First-principles data

r2SCAN+rVV10 predicts that B3-type AlN with cation-site occupancies of 4.17% Mg and 2.08% Ta (zero external stress, random alloy modelled by one Al₄₅Mg₂TaN₄₈ SQS) has an Al effective coordination number of 4.0, a mean bond length at Al sites of 1.892 angstrom, a Ta effective coordination number of 4.0, a mean bond length at Ta sites of 1.937 angstrom, a Mg effective coordination number of 4.0 and a mean bond length at Mg sites of 2.031 angstrom.